First-principles data

According to TASK, H_i near the Al$_2$O$_3$/InAs(001) interface with In termination (0.1 Å into the amorphous Al2O3 from interface 2, the lower cation-terminated (001) face of InAs against Al2O3, bonded to 1 O at charge +1, bonded to 1 O at charge -1) (remark: one site in one model; one charge is only metastable; includes a wider rearrangement of the stack; the H stays a proton, with its electrons on the stack's own atoms; a charge may be bound only by the small cell; an unsure charge correction; the same calculation in HSE06 missed its lab check) has a +1/0 CTL relative to the InAs VBM of 0.82 eV and a 0/-1 CTL relative to the InAs VBM of 0.74 eV.
According to HSE06, In_As in the vicinity of the HfO$_2$/InAs(001) (In-terminated) interface (1.1 Å into the InAs from interface 2, the lower cation-terminated (001) face of InAs against HfO2, at a site bonded to 4 In) (remark: one site in one model; one charge is only metastable; this method missed its lab check) has a 0/-1 CTL relative to the InAs VBM of 0.65 eV, a CTL (0/-1) depth below the InAs CBM of -0.41 eV, a (0/-1) charge transition level above the a-HfO$_2$ VBM of 2.80 eV, an E$_C$ − E$_t$ (0/-1, a-HfO$_2$) of 2.75 eV, a -1/-2 CTL relative to the InAs VBM of 0.75 eV and a CTL (-1/-2) depth below the InAs CBM of -0.50 eV.